formula	space group	theory	hole eff. mass (3° from a) [mₑ]
monoclinic lithium cerium neptunium selenide (Li3CeNp2Se6)	#12	r²SCAN	44